Crystal	Case	Theory	Remark	Core-level W 4f7/2 binding energy (from the Fermi level, calibrated to one measured line) [eV]	Core-level W 4f7/2 binding-energy shift (relative to the substrate's own line) [eV]	Initial-state part of the W 4f7/2 shift (relative to the substrate's own line) [eV]	Final-state (screening) part of the W 4f7/2 shift (relative to the substrate's own line) [eV]
adsorbate-free W(110)	surface W atom (bonded to 10 W, and to Cl and Al of the adsorbate; 0.1 Å above the adsorbate-free surface's top heavy atom; one of 2 alike) beside reacted AlCl3 (split into AlCl (on W) and 2 × Cl (on W)), coverage 0.88 per nm²	r2SCAN ΔSCF on r2SCAN+rVV10 geometries	its lab check passed, but had no case like this; other products may be lower	31.14	-0.25	-0.13	-0.12